DFT results

r2SCAN meta-GGA run on scandium trialuminide (Al₃Sc) (Pm3̄m), V_Al–Br complex, Br with 4 Sc and 8 Al neighbors (remark: not checked against measurements) finished: binding energy of interstitial Br to the vacancy (positive if they attract, without zero-point energy) = 3.68 eV, binding energy of interstitial Br to the vacancy (positive if they attract, with zero-point energy) = 3.69 eV
r2SCAN+rVV10 on rescaled r2SCAN geometries run on AlOs (Pm3̄m), V_Al–Br complex, Br with 8 Os and 6 Al neighbors (remark: not checked against measurements; the small cell strains the interstitial, raising its energy; the lone vacancy reconstructs, with one Os atom moved from its own site to a site of Al) finished: binding energy of interstitial Br to the vacancy (positive if they attract, without zero-point energy) = 6.09 eV, binding energy of interstitial Br to the vacancy (positive if they attract, with zero-point energy from r2SCAN) = 6.12 eV
PBEsol on rescaled r2SCAN geometries run on iridium monosilicide (IrSi) (Pnma), V_Si–Br complex, Br with 6 Ir and 4 Si neighbors (remark: not checked against measurements; the lowest interstitial has a host atom off its site, which may take a high barrier to reach; the small cell strains the interstitial, raising its energy) finished: binding energy of interstitial Br to the vacancy (positive if they attract, without zero-point energy) = 5.31 eV, binding energy of interstitial Br to the vacancy (positive if they attract, with zero-point energy from r2SCAN) = 5.31 eV